DFT results

rutile TiO<sub>2</sub> (P4<sub>2</sub>/mnm), substitutional Co on the Ti site, charge -1, spin 2, about D2h symmetry, nucleus: Ti with 6 O at 1.90 to 1.99 Å, 2.93 Å from the atom with the most spin, mean of 2 alike | PBEsol on HSE06 geometries (remark: not checked against measurements; the ground state is unsure; the sign means little, as η is near 1) | e²qQ/h of ⁴⁷Ti: 16.5 MHz
monoclinic HfO<sub>2</sub> (P2<sub>1</sub>/c), Ti–Si complex (Ti<sub>Hf</sub>–Si<sub>Hf</sub>), charge +1, spin 1/2, about C1 symmetry, nucleus: Ti with 6 O at 1.81 to 2.28 Å, part of the defect, 3.16 Å from the atom with the most spin | r²SCAN on HSE06 geometries (remark: not checked against measurements; a lower, rearranged state exists) | e²qQ/h of ⁴⁷Ti: 32.5 MHz